Computed values

LAK on r2SCAN geometries run on a-InGaZnO₄ obtained at a quenching rate of 3 K ps⁻¹, Zn atom (bonded to 4 O; 2.54 Å from the defect) at interstitial H (charge -1; as a hydroxyl; nearest metals Ga at 2.4 Å, Ga at 2.5 Å, Zn at 2.5 Å, Ga at 2.6 Å and In at 2.7 Å) (remark: such values missed their lab check; a learned potential made the glass; metals trap two of the electrons, and in HSE06 such forms are almost never as stable as charge +1; includes a lasting rearrangement of the glass) finished: C_Q(⁶⁷Zn) = 15.1 MHz